Within rev-vdW-DF2, an ordered monolayer of the silanetriol C11H24O3Si (O-H* + R-Si(OH)3 → O-Si(OH)2R* + H2O, R = undec-10-enyl) on OH-terminated α-cristobalite SiO2(101) (single silanols, 4.9 nm⁻²) (2.45 molecules per nm², 1 per cell) (remark: not checked against measurements; the silanes aren't cross-linked) is found to have an energy of reaction per attached molecule starting from the unfunctionalised substrate and the gas (negative if downhill) of -1.56 eV and an areal reaction energy ΔE/A (uncoated surface and gas as reference, ΔE < 0 favorable) of -3.8 eV/nm².

Within optB88-vdW on rev-vdW-DF2 geometries, an ordered monolayer of the phosphonic acid C8H19O3P (R-PO(OH)2 → RPO3* + H2, R = octyl) on adsorbate-free Cu(111) surface (3.64 molecules per nm², 1 per cell) (remark: not checked against measurements) is found to have an energy of reaction per attached molecule starting from the unfunctionalised substrate and the gas (negative if downhill) of -1.24 eV.

An ordered monolayer of the thiol C11H24OS (R-SH → RS* + H*, R = 11-hydroxyundecyl, H* on a surface anion) on bare (001) surface of the monoclinic polymorph of WO3 (1.84 molecules per nm², 1 per cell) was studied in optB88-vdW on rev-vdW-DF2 geometries (remark: not checked against measurements; protons moved, so the layer isn't quite the equation's product), where its energy of reaction per attached molecule starting from the unfunctionalised substrate and the gas (negative if downhill) equals -2.16 eV.

Within optB88-vdW on rev-vdW-DF2 geometries, an ordered monolayer of the phosphonic acid C11H25O3P (R-PO(OH)2 → RPO3H* + H*, R = undecyl, H* on a surface anion) on bare monoclinic ZrO2(-111) (2.25 molecules per nm², 1 per cell) (remark: not checked against measurements; protons moved, so the layer isn't quite the equation's product) is found to have an energy of reaction per attached molecule starting from the unfunctionalised substrate and the gas (negative if downhill) of -4.53 eV.

Within r2SCAN+rVV10 on rev-vdW-DF2 geometries, an ordered monolayer of the phosphonic acid C8H19O3P (R-PO(OH)2 → RPO3* + H2, R = octyl) on bare TiN(100) (3.2 molecules per nm², 2 per cell) (remark: not checked against measurements) is found to have an energy of reaction per attached molecule starting from the unfunctionalised substrate and the gas (negative if downhill) of -3.97 eV and a bare-surface work function Φ_0 of 2.79 eV.

An ordered monolayer of the amine C18H39N (R-NH2 → RNH2*, R = octadecyl) on bare Co(0001) (4.76 molecules per nm², 1 per cell) was studied in BEEF-vdW on rev-vdW-DF2 geometries (remark: not checked against measurements), where its energy of reaction per attached molecule starting from the unfunctionalised substrate and the gas (negative if downhill) equals -1.52 eV and its bare-surface work function Φ_0 equals 5.14 eV.

An ordered monolayer of the carboxylic acid C19H38O2 (R-COOH → RCOO* + ½ H2, R = octadecyl) on adsorbate-free W(110) surface (4.04 molecules per nm², 2 per cell) was studied in optB88-vdW on rev-vdW-DF2 geometries (remark: not checked against measurements), where its energy of reaction per attached molecule starting from the unfunctionalised substrate and the gas (negative if downhill) equals -4.29 eV.

An ordered monolayer of the phosphonic acid C4H11O3P (R-PO(OH)2 → RPO3H* + H*, R = butyl, H* on a surface anion) on bare (001) surface of the monoclinic polymorph of HfO2 (2.53 molecules per nm², 2 per cell) was studied in r2SCAN+rVV10 on rev-vdW-DF2 geometries (remark: not checked against measurements; protons moved, so the layer isn't quite the equation's product; includes a rearrangement of the surface), where its energy of reaction per attached molecule starting from the unfunctionalised substrate and the gas (negative if downhill) equals -4.55 eV.

Within optB88-vdW on rev-vdW-DF2 geometries, an ordered monolayer of the thiol C18H38S (R-SH → RS* + H*, R = octadecyl, H* on a surface anion) on bare rutile TiO2(110) (3.49 molecules per nm², 2 per cell) (remark: not checked against measurements; sensitive to the slab's thickness; protons moved, so the layer isn't quite the equation's product) is found to have an energy of reaction per attached molecule starting from the unfunctionalised substrate and the gas (negative if downhill) of -3.03 eV.

An ordered monolayer of the phosphonic acid C8H19O3P (R-PO(OH)2 → RPO3H* + ½ H2, R = octyl) on adsorbate-free Au(111) surface (3.43 molecules per nm², 1 per cell) was studied in BEEF-vdW on rev-vdW-DF2 geometries (remark: not checked against measurements; without the herringbone reconstruction), where its energy of reaction per attached molecule starting from the unfunctionalised substrate and the gas (negative if downhill) equals -0.51 eV and its bare-surface work function Φ_0 equals 5.35 eV.

Within r2SCAN+rVV10 on rev-vdW-DF2 geometries, an ordered monolayer of the amine C4H11N (R-NH2 → RNH2*, R = butyl) on pristine (0001) face of the α polymorph of Al2O3 (2.56 molecules per nm², 1 per cell) (remark: not checked against measurements) is found to have an energy of reaction per attached molecule starting from the unfunctionalised substrate and the gas (negative if downhill) of -2.39 eV.

An ordered monolayer of the alcohol C8H18O (R-OH → RO* + ½ H2, R = octyl) on adsorbate-free Ru(0001) surface (4.54 molecules per nm², 2 per cell) was studied in rev-vdW-DF2 (remark: not checked against measurements), where its energy of reaction per attached molecule starting from the unfunctionalised substrate and the gas (negative if downhill) equals -1.35 eV, its areal reaction energy ΔE/A (uncoated surface and gas as reference, ΔE < 0 favorable) equals -6.1 eV/nm² and its bare-surface work function Φ_0 equals 5.34 eV.

Within optB88-vdW on rev-vdW-DF2 geometries, an ordered monolayer of the alkyne C8H6 (R-C≡CH → RCC* + ½ H2, R = phenyl) on adsorbate-free Mo(110) surface (4.09 molecules per nm², 2 per cell) (remark: not checked against measurements) is found to have an energy of reaction per attached molecule starting from the unfunctionalised substrate and the gas (negative if downhill) of -3.65 eV.

Within rev-vdW-DF2, an ordered monolayer of the alkyne C8H6 (Si-H* + R-C≡CH → Si-CH=CHR*, R = phenyl) on Si(100)-(2×1), with one H on each dimer atom (3.38 molecules per nm², 2 per cell) (remark: not checked against measurements) is found to have an energy of reaction per attached molecule starting from the unfunctionalised substrate and the gas (negative if downhill) of -2.43 eV and an areal reaction energy ΔE/A (uncoated surface and gas as reference, ΔE < 0 favorable) of -8.2 eV/nm².

Within optB88-vdW on rev-vdW-DF2 geometries, an ordered monolayer of the phosphonic acid C10H6F17O3P (R-PO(OH)2 → RPO3H* + ½ H2, R = 1H,1H,2H,2H-perfluorodecyl) on bare Ta(110) (2.61 molecules per nm², 1 per cell) (remark: not checked against measurements) is found to have an energy of reaction per attached molecule starting from the unfunctionalised substrate and the gas (negative if downhill) of -4.18 eV.

Within optB88-vdW on rev-vdW-DF2 geometries, an ordered monolayer of the thiol C6H5F9S (R-SH → RS* + ½ H2, R = 1H,1H,2H,2H-perfluorohexyl) on adsorbate-free Ag(111) surface (3.47 molecules per nm², 1 per cell) (remark: not checked against measurements; without the metal adatoms that real thiolates bind) is found to have an energy of reaction per attached molecule starting from the unfunctionalised substrate and the gas (negative if downhill) of -1.42 eV.

An ordered monolayer of the thiol C18H38S (R-SH → RS* + H*, R = octadecyl, H* on a surface anion) on clean (10-10) facet of GaN (3.04 molecules per nm², 1 per cell) was studied in BEEF-vdW on rev-vdW-DF2 geometries (remark: not checked against measurements), where its energy of reaction per attached molecule starting from the unfunctionalised substrate and the gas (negative if downhill) equals -3.64 eV.

Within optB88-vdW on rev-vdW-DF2 geometries, an ordered monolayer of the phosphonic acid C18H39O3P (R-PO(OH)2 → RPO3H* + H*, R = octadecyl, H* on a surface anion) on bare wurtzite ZnO(10-10) (2.98 molecules per nm², 1 per cell) (remark: not checked against measurements) is found to have an energy of reaction per attached molecule starting from the unfunctionalised substrate and the gas (negative if downhill) of -5.27 eV.